4H-silicon carbide, P63mc symmetry prior to optimization by WC -> relative energy E_rel (reference: P3m1 structure) -0.31 meV per atom